DFT results

MnP-type tungsten phosphide, under biaxial strain of +1% in the (010) plane by HSE06 -> calculated band-gap energy 0.00 eV [experiment: unstrained WP (B31, Pnma): band gap = 0 eV (a metal, no gap)]
Cs2HgI (Cmcm) by HSE06 -> calculated band-gap energy 0.00 eV
NbMoTe₄ (P6̄m2, #187) by HSE06 -> calculated band-gap energy 0.00 eV
MgNaAgSnS₄ (I4̄, #82), uniaxially strained by +0.8% along [001] by WC -> calculated band-gap energy 1.37 eV
CoCu₂Ni (C2/m, #12) by HSE06 -> calculated band-gap energy 0.00 eV
Cs₄AuCuAs₂ (C2/m, #12), external pressure of 6 GPa by DD-r²SCANH -> calculated band-gap energy 1.42 eV
Hf₂PtSe₃STe₂ (Cm, #8), (001) in-plane biaxial strain of +3%, no out-of-plane cell relaxation by HSE06+D3(BJ) -> calculated band-gap energy 0.82 eV
Ge₂Sn₃ (R3m, #160), (0001) in-plane biaxial strain of +4.5%, no out-of-plane cell relaxation by LC-ωPBE -> calculated band-gap energy 2.97 eV
Mo₃WO₁₂ (P1, #1), under biaxial strain of +1.5% in the (001) plane by HSE06 -> calculated band-gap energy 2.76 eV
BaSr₂CaO₄ (P4/mmm, #123) by r²SCAN+D3(BJ)-ATM -> calculated band-gap energy 2.78 eV
Al₄PAsSb₂ (R3m, #160), applied [11̄00]–[112̄0] shear of +2.4% by HSE06 -> calculated band-gap energy 1.04 eV
AlCu (P6/mmm, #191), uniaxially strained by +2.4% along [11̄00] by HSEsol -> calculated band-gap energy 0.00 eV [experiment: unstrained AlCu (body-centered orthorhombic): band gap = 0 eV (metallic, no gap)]
BiO2 (C2/c), +2% uniaxial strain along [001] by optB86b-vdW -> calculated band-gap energy 1.36 eV [experiment: unstrained BiO2 (monoclinic, C2/c): optical gap = 2.0 eV (powder, UV-Vis diffuse reflectance)]
InAl₃N₄ (R3m, #160), under biaxial strain of +2.4% in the (0001) plane by DD-r²SCANH -> calculated band-gap energy 3.07 eV
RbCa₂TaO₅ (Immm, #71) by CAM-B3LYP -> calculated band-gap energy 7.99 eV
ScY₂AlO₆ (C2/m, #12) by PBEsol -> calculated band-gap energy 4.25 eV